Calculated properties

At the LC-ωPBE-D3(BJ)/SMD//B3LYP-D4 with no outer waters and a literature proton hydration energy level, the aqueous equilibrium [Co(C2H8N2)(H2O)4]³⁺ ⇌ [Co(C2H8N2)(OH)(H2O)3]²⁺ + H⁺ (ligand, in any protonation state: ethylenediamine) (remark: the same calculation in ωB97M-V/SMD missed its lab check; the method's mean absolute error on like measurements is 4.1 log units) shows an acid dissociation exponent at 25 °C of -1.2.

At the LC-ωPBE-D3(BJ)/SMD//B3LYP-D4 with no outer waters and a literature proton hydration energy level, the deprotonation of [Cr(C6H5O2)(H2O)4]²⁺ in water to give [Cr(C6H4O2)(H2O)4]⁺ and H⁺ (ligand, in any protonation state: catecholate) (remark: the same calculation in ωB97M-V/SMD missed its lab check; the method's mean absolute error on like measurements is 4.1 log units) shows an acid dissociation exponent at 25 °C of -4.2.

At the ωB97M-V/C-PCM//B3LYP-D4 with no outer waters and a literature proton hydration energy level, the ionization equilibrium [Ru(C5H7O2)(H2O)4]⁺ ⇌ H⁺ + [Ru(C5H7O2)(OH)(H2O)3] in aqueous media (ligand, in any protonation state: acetylacetonate) (remark: the same calculation in ωB97M-V/SMD missed its lab check; a structure keeps a stray imaginary mode) shows an acid dissociation exponent at 25 °C of 11.9.

According to r2SCAN-D4/SMD//B3LYP-D4 with 12 explicit outer waters, the dissociation of [Fe(C2H5O7P2)(H2O)4]⁻ into [Fe(C2H4O7P2)(H2O)4]²⁻ and H⁺ in water (ligand, in any protonation state: 1-hydroxyethane-1,1-diphosphonate) (remark: the same calculation in ωB97M-V/SMD missed its lab check; the method's mean absolute error on like measurements is 2.6 log units) has an acid dissociation exponent at 25 °C of 4.3.

At the PBE0-D3(BJ)/SMD//B3LYP-D4 with 12 explicit outer waters level, the aqueous equilibrium [WO2(C2H3O2)(OH)(H2O)2] ⇌ [WO2(C2H3O2)(OH)2(H2O)]⁻ + H⁺ (ligand, in any protonation state: acetate) (remark: the same calculation in ωB97M-V/SMD missed its lab check; the method's mean absolute error on like measurements is 2.2 log units) shows an acid dissociation exponent at 25 °C of 3.6.

According to r2SCAN-D4/SMD//B3LYP-D4 with 12 explicit outer waters, the deprotonation of [Zr(C6H6O7)(H2O)5]²⁺ in water to give [Zr(C6H5O7)(H2O)5]⁺ and H⁺ (ligand, in any protonation state: citrate) (remark: the same calculation in ωB97M-V/SMD missed its lab check; the method's mean absolute error on like measurements is 2.6 log units) has an acid dissociation exponent at 25 °C of -2.4.

At the DLPNO-CCSD(T)/CBS//B3LYP-D4 plus ωB97M-V/SMD solvation with no outer waters and a literature proton hydration energy level, the dissociation of [Pd(C3H3O4)(H2O)3]⁺ into [Pd(C3H2O4)(H2O)2], H2O and H⁺ in water (ligand, in any protonation state: malonate) (remark: the same calculation in ωB97M-V/SMD missed its lab check; the method's mean absolute error on like measurements is 4.4 log units) shows an acid dissociation exponent at 25 °C of -4.3.

According to PBE0-D3(BJ)/SMD//B3LYP-D4 with no outer waters and a literature proton hydration energy, the aqueous equilibrium [Ce(C2H5NO2)(OH)(H2O)5]³⁺ ⇌ [CeO(C2H5NO2)(H2O)5]²⁺ + H⁺ (ligand, in any protonation state: glycinate) (remark: the same calculation in ωB97M-V/SMD missed its lab check; the method's mean absolute error on like measurements is 4.1 log units) has an acid dissociation exponent at 25 °C of -1.1.

According to PBE0-D3(BJ)/SMD//B3LYP-D4 with 12 explicit outer waters, the reaction [Cu(C2H8N2)(H2O)3]²⁺ ⇌ [Cu(C2H8N2)(OH)(H2O)]⁺ + H2O + H⁺ in aqueous solution (ligand, in any protonation state: ethylenediamine) (remark: the same calculation in ωB97M-V/SMD missed its lab check; the method's mean absolute error on like measurements is 2.2 log units) has an acid dissociation exponent at 25 °C of 5.6.

At the r2SCAN-D4/SMD//B3LYP-D4 with 12 explicit outer waters level, the aqueous equilibrium [Ru(C2HO4)(H2O)5]⁺ ⇌ [Ru(C2O4)(H2O)4] + H2O + H⁺ (ligand, in any protonation state: oxalate) (remark: the same calculation in ωB97M-V/SMD missed its lab check; the method's mean absolute error on like measurements is 2.6 log units) shows an acid dissociation exponent at 25 °C of 0.4.

According to r2SCAN-D4/SMD//B3LYP-D4 with 12 explicit outer waters, the dissociation of [LaF2(H2O)6]⁺ into [LaF2(OH)(H2O)4], H2O and H⁺ in water (remark: the same calculation in ωB97M-V/SMD missed its lab check; the method's mean absolute error on like measurements is 2.6 log units) has an acid dissociation exponent at 25 °C of 10.3.

According to r2SCAN-D4/SMD//B3LYP-D4 with 12 explicit outer waters, the aqueous equilibrium [Sn(C6H4O2)(OH)2(H2O)2] ⇌ [Sn(C6H4O2)(OH)3(H2O)]⁻ + H⁺ (ligand, in any protonation state: catecholate) (remark: the same calculation in ωB97M-V/SMD missed its lab check; the method's mean absolute error on like measurements is 2.6 log units) has an acid dissociation exponent at 25 °C of 3.1.